DFT results

Calculations on Ba2BiNbO6 (P4/mmm) (at 5 GPa) with MACE-MPA-0 (machine-learned potential) yield a volume of 16 Å³/atom.
Calculations on R-Nb2O5 (No. 12) (+1.5% uniaxial strain along [010], other dimensions held) with DFT-PBEsol yield a uniaxial stress, positive in tension of 4.623 GPa.